Calculated properties

wurtzite GaSb in P6₃mc
functional: r2SCAN+rVV10
vibrational free energy (200 K): -2 meV/atom

Ag2Ga2TeSe3 in C2
functional: GW (G0W0 from r2SCAN)
calculated least direct gap: 1.59 eV
calculated band gap with spin-orbit coupling: 1.53 eV
calculated least direct gap with spin-orbit coupling: 1.53 eV

Y₂Mo₄O₁₅ (yttrium molybdenum oxide) in P2₁/c, at T = 300 K
functional: DFT (r2SCAN)
lattice thermal conductivity: 1.4 W/(m K)
isotopically pure lattice thermal conductivity: 1.5 W/(m K)
lattice thermal conductivity in 100 nm grains: 1.2 W/(m K)
lattice thermal diffusivity: 0.75 mm²/s
heat capacity weighted anharmonic linewidth percent of frequency: 3.1

Mn₇SnN₂ (manganese tin nitride) in P4/mmm
functional: r2SCAN with spin–orbit coupling
orbital moments (spins along c, Sn): 0.003 μB
orbital moments (spins along a, Sn): 0.005 μB

Nb₂IrSe₆ (niobium iridium selenide) in C2/m
functional: r2SCAN+rVV10
field gradient Vzz (Ir): 8.32 ×10²¹ V/m²
field gradient's asymmetry (Ir): 0.57
quadrupole coupling size (Ir): 164 MHz
highest NQR line (Ir): 86.5 MHz

Ag₂Mo₂O₇ (silver molybdenum oxide) in P-1, C_O defect, 2i site at (0.14, 0.75, 0.84), in equilibrium with the host's decomposition products
functional: r2SCAN with HSE06 band edges
formation energy with Fermi level at valence band top (charge +4): 1.58 eV

Co3Ni2Pt4 in C2/m
functional: DFT (r2SCAN)
field gradient Vzz (Ni): 2.11 ×10²¹ V/m²
field gradient's asymmetry (Ni): 0.53
quadrupole coupling size (Ni): 8.26 MHz
highest NQR line (Ni): 4.32 MHz

Pt₈Al₂Ge (platinum aluminum germanide) in C2/m
functional: DFT (r2SCAN)
field gradient's asymmetry (Ge): 0.05

intermetallic CrRh₃ in P6₃/mmc
functional: r2SCAN with spin–orbit coupling
orbital moments (spins along c, Cr): 0.016 μB
orbital moments (spins along a, Cr): 0.014 μB

intermetallic HfRhIrPt in Pmmm
functional: DFT (r2SCAN)
field gradient Vzz (Ir): -6.69 ×10²¹ V/m²
field gradient's asymmetry (Ir): 0.07
quadrupole coupling size (Ir): 132 MHz
highest NQR line (Ir): 66.1 MHz
field gradient Vzz (Pt): 5.24 ×10²¹ V/m²
field gradient's asymmetry (Pt): 0.92

Cmc21 Bi2SiO5(100) on R-3m NaLuS2(10-14)
functional: r2SCAN+rVV10 with HSE06 band edges
remark: this method missed its lab check
conduction offset (film less substrate): -1.03 eV

Ba₃Tb₂IrO₉ (barium terbium iridium oxide) in P-3m1, 193Ir Mössbauer spectroscopy
functional: DFT (r2SCAN)
quadrupole splitting (Ir): 0.22 mm/s
field gradient Vzz (Ir): 1.40 ×10²¹ V/m²
field gradient's asymmetry (Ir): 0.22

Rb2MgCrF6 in I4/mmm
functional: r2SCAN+U
electrons per atom (filled shells, Rb 4p): 6.0
band centre from the valence band top (filled shells, Rb 4p): -10.72 eV
electrons per atom (filled shells, Cr 3d): 4.3
band centre from the valence band top (filled shells, Cr 3d): -1.61 eV
electrons per atom (filled shells, F 2p): 5.8
band centre from the valence band top (filled shells, F 2p): -5.40 eV

glassy S₃₅Sb₃₇Se₂₈
functional: r2SCAN+rVV10
mean coordination: 2.430

P₂S₇ in P-1, p-type conduction
functional: HSE06 with spin–orbit coupling
highest power factor over relaxation time (900 K): 18 ×10¹⁰ W/(m K² s)

MgAl2O4 spinel in Fd-3m, V on Mg's site, in the growth that favours it most
functional: r2SCAN with HSE06 band edges
formation energy with Fermi level in mid gap: -0.07 eV